First-principles data

Sr4Sn4As3P (Cm) was studied in r2SCAN meta-GGA (remark: doubtful: the cell and its end members may not have kept one structure), where its mixing energy relative to SrSnAs and SrSnP in the Cmcm structure equals 3.949 meV per atom.